In2Ag2TeSe3 (C2, No. 5) by r²SCAN+rVV10 shifted to the HSE06 gap -> calculated optical absorption onset relative to Eg 0.11 eV, direct absorption onset at α = 10 μm⁻¹ 2.25 eV, optical absorption coefficient for vertical transitions at a wavelength of 589 nm 8.6 per μm, limiting efficiency of a 0.5-micrometre-thick solar cell based on the direct absorption spectrum 27.9 %
CrMn2Pt (I4/mmm) by r2SCAN -> density of states at the Fermi level with spin-orbit coupling 0.42 per eV per atom, cohesive energy Ec including the spin-orbit interaction 4.21 eV atom⁻¹
V2RhPd2 (I4/mmm) by r2SCAN -> ħω_p 3.94 eV, r.m.s. Fermi speed 3.93 ×10⁵ m/s, product of resistivity and mean free path 13.7 ×10⁻¹⁶ Ω m², smallest intraband plasma frequency 2.29 eV, ħω_p (max) 4.55 eV, resistivity scaling figure of merit ρλ for the best axis 10.4 ×10⁻¹⁶ Ω m²
Chevrel phase NpMo6Se8 (R-3) by r2SCAN -> maximum integrated spin magnetization within an atomic sphere 3.74 Bohr magnetons